DFT results

monoclinic lanthanum lutetium oxide (space group C2/m, #12), +1.5% strain applied along the [010] axis
functional: PBE
longest Lu–X distance (X = first-shell neighbor): 2.235 Å
avg. transverse strain εT: -0.483 %

trigonal LuYO3 (space group P3m1, #156), +1% strain applied along the [11-20] axis
functional: PBEsol
remark: doubtful
longest Lu–X distance (X = first-shell neighbor): 2.213 Å